Computed values

ordered Rb2AlIn0.5Ga1.5 (Cm) by HSE06 hybrid DFT → formation energy referenced to the Imm2 phases of Rb4Al5In and Rb4InGa5 -16.94 meV atom⁻¹